Computed values

Within r²SCAN, BaPd₂InAl (space group #129) is found to have a mean Bader basin volume (Ba) of 25.5 Å³, a mean Bader basin volume (Pd) of 27.3 Å³, a mean Bader basin volume (In) of 23.0 Å³ and a mean Bader basin volume (Al) of 11.1 Å³.
CaIn₂Si₂O₈ (space group #14) was studied in r²SCAN, where its mean Bader basin volume (Ca) equals 12.1 Å³, its mean Bader basin volume (In) equals 13.8 Å³, its mean Bader basin volume (Si) equals 2.9 Å³ and its mean Bader basin volume (O) equals 17.5 Å³.
Within r2SCAN+rVV10, NiH4I2O10·6H2O (space group P21/c) is found to have a mean Bader basin volume (Ni) of 8.9 Å³, a mean Bader basin volume (H) of 1.7 Å³, a mean Bader basin volume (I) of 8.7 Å³ and a mean Bader basin volume (O) of 15.7 Å³.
Within r²SCAN, Sr₂AgGaF₈ (space group #12) is found to have a mean Bader basin volume (Ag) of 24.1 Å³, a mean Bader basin volume (Sr) of 17.0 Å³, a mean Bader basin volume (Ga) of 6.5 Å³ and a mean Bader basin volume (F) of 15.1 Å³.
MgCu2Zn2 (space group R-3m) was studied in r²SCAN, where its mean Bader basin volume (Mg) equals 5.4 Å³, its mean Bader basin volume (Cu) equals 15.9 Å³ and its mean Bader basin volume (Zn) equals 15.5 Å³.
La4O4Se3 (space group Amm2) was studied in r²SCAN, where its mean Bader basin volume (La) equals 19.9 Å³, its mean Bader basin volume (O) equals 14.6 Å³ and its mean Bader basin volume (Se) equals 31.7 Å³.
CsAuSnSe₃ (space group #12) was studied in r2SCAN+rVV10, where its mean Bader basin volume (Cs) equals 40.6 Å³, its mean Bader basin volume (Au) equals 29.3 Å³, its mean Bader basin volume (Sn) equals 20.5 Å³ and its mean Bader basin volume (Se) equals 36.1 Å³.
Within r²SCAN, LiCm(CO₃)₂ (space group #15) is found to have a mean Bader basin volume (Li) of 3.0 Å³, a mean Bader basin volume (Cm) of 16.3 Å³, a mean Bader basin volume (C) of 3.1 Å³ and a mean Bader basin volume (O) of 13.8 Å³.
Within r²SCAN, Ca₂Pt₄Sn₃Bi (space group #115) is found to have a mean Bader basin volume (Ca) of 15.3 Å³, a mean Bader basin volume (Pt) of 27.8 Å³, a mean Bader basin volume (Sn) of 21.5 Å³ and a mean Bader basin volume (Bi) of 25.3 Å³.
Within r²SCAN, LiCo6P4 (space group P-6m2) is found to have a mean Bader basin volume (Li) of 3.2 Å³, a mean Bader basin volume (Co) of 10.1 Å³ and a mean Bader basin volume (P) of 14.1 Å³.
Zr₅FeBi₃ (space group #189) was studied in r²SCAN, where its mean Bader basin volume (Zr) equals 17.3 Å³, its mean Bader basin volume (Fe) equals 19.2 Å³ and its mean Bader basin volume (Bi) equals 30.9 Å³.
Ba₂Cu₃ZnF₁₄ (space group #15) was studied in r²SCAN, where its mean Bader basin volume (Ba) equals 22.7 Å³, its mean Bader basin volume (Cu) equals 7.4 Å³, its mean Bader basin volume (Zn) equals 9.1 Å³ and its mean Bader basin volume (F) equals 12.6 Å³.